NpPt [Cmcm] by optB88-vdW => density of states within about 0.2 eV of the Fermi level 3.324 states/eV per atom, mean Fermi velocity 1.175 10⁵ m/s, spin polarisation near the Fermi level 81.55 %, largest spin moment on one atom 3.655 μB
Lu2ZnSi2 [Immm] by r2SCAN => density of states within about 0.2 eV of the Fermi level 0.543 states/eV per atom
HfCr3Al2C2 [P3m1] by LDA => density of states within about 0.2 eV of the Fermi level 0.633 states/eV per atom
NiBiNO [P4/nmm], at 12 GPa by r2SCAN => density of states within about 0.2 eV of the Fermi level 0.218 states/eV per atom
Pt7Cu [Fm-3m], +1% uniaxial strain along [111] by LDA => density of states within about 0.2 eV of the Fermi level 1.228 states/eV per atom
Ca2Ag2GaSn3 [Cm], at a pressure of 0.5 GPa by vdW-DF-cx => density of states within about 0.2 eV of the Fermi level 0.391 states/eV per atom
Zr4SnC2Sb [P-6m2], at a pressure of 9 GPa by MS-B86bl => density of states within about 0.2 eV of the Fermi level 0.419 states/eV per atom
MnV2B4 [Immm], in the MnFe2B4 lattice by PBEsol => density of states within about 0.2 eV of the Fermi level 0.387 states/eV per atom, spin polarisation near the Fermi level 4.29 %, largest spin moment on one atom 1.287 μB, magnetocrystalline anisotropy (positive for an easy axis) 0.007 meV/atom, magnetocrystalline anisotropy per volume (positive for an easy axis) 0.159 MJ/m³, orbital moment of the most magnetic element -0.014 μB
Zr4SiN5 [R-3m], at a pressure of 6 GPa by LDA => density of states within about 0.2 eV of the Fermi level 0.337 states/eV per atom
Mg3Zn4Si2 [P-62m] by OFR2 => density of states within about 0.2 eV of the Fermi level 0.357 states/eV per atom
PtMo2Se2Te4 [P-6m2], -2% biaxial strain in the (0001) plane by r2SCAN => density of states within about 0.2 eV of the Fermi level 0.359 states/eV per atom
Ti3MoC3N [R3m], (10-10) biaxial strain, ε = -2.25% by BLYP => density of states within about 0.2 eV of the Fermi level 0.380 states/eV per atom